{"formula": "calcium fluoride", "sg": "#123", "xc": "GGA-PBEsol", "formation energy [eV/atom]": -3.73, "observed": "CaF2 (Fm-3m): formation enthalpy = -1219.6 kJ/mol"}
{"formula": "PtNi3Al4", "sg": "R3", "xc": "GGA-PBEsol", "volume [Å³/atom]": 12.7}
{"formula": "InCu2ScO4", "sg": "#12", "case": "(010) in-plane biaxial strain of +3%", "xc": "PBEsol+U", "calculated smallest direct gap [eV]": 1.230}
{"formula": "GaSb3SeTe5", "sg": "Pm", "xc": "PBE+D3(BJ)", "density [g/cm³]": 6.559, "lattice constant a [Å]": 7.265, "lattice constant b [Å]": 4.107, "lattice constant c [Å]": 9.992, "β of the conventional cell [°]": 102.0}